{"formula": "cubic ZnIrCrTi", "sg": "F-43m", "case": "noncollinear tetrahedral spin configuration", "xc": "PBEsol", "magnetic moment [μB per atom]": 0.00}
{"formula": "cubic GaCo3", "sg": "Pm-3m", "xc": "WC", "magnetic moment [μB per atom]": 0.98}
{"formula": "LaCo", "sg": "P63/mmc", "case": "-1% biaxial strain in the (0001) plane", "xc": "r²SCAN", "remark": "doubtful", "magnetic moment [μB per atom]": 0.28}
{"formula": "hexagonal Zn2Eu2SiGe", "sg": "P-6m2", "xc": "mBEEF", "magnetic moment [μB per atom]": 2.35}
{"formula": "cubic iron monoaluminide", "sg": "Pm-3m", "case": "+2% [110] uniaxial strain, lateral dimensions fixed", "xc": "HSE06", "remark": "doubtful: the cells may be in different spin or electronic states, so their differences needn't come from the stated change", "magnetic moment [μB per atom]": 1.19}
{"formula": "tetragonal CoFe2YC", "sg": "P4/mmm", "xc": "rVV10", "remark": "doubtful: the result may owe much to the strain of another method's geometry", "magnetic moment [μB per atom]": 0.40}
{"formula": "cubic Co3Al", "sg": "Pm-3m", "case": "parallel spin alignment", "xc": "r2SCAN+SOC", "magnetic moment [μB per atom]": 1.07}
{"formula": "tetragonal BiTi2ScO6", "sg": "I4mm", "xc": "MS-B86bl", "magnetic moment [μB per atom]": 0.17}
{"formula": "tetragonal Al3AgNiCo", "sg": "P4mm", "xc": "PBEsol+SOC", "magnetic moment [μB per atom]": 0.08}
{"formula": "cubic AlCo2W", "sg": "Fm-3m", "xc": "TM", "magnetic moment [μB per atom]": 0.72}
{"formula": "rutile VO2", "sg": "P42/mnm", "case": "-2.25% uniaxial strain along [110], other dimensions held", "xc": "r²SCAN", "magnetic moment [μB per atom]": 0.33}
{"formula": "BaVAs2O8", "sg": "C2/m", "case": "-0.5% biaxial strain in the (001) plane", "xc": "r²SCAN", "magnetic moment [μB per atom]": 0.08}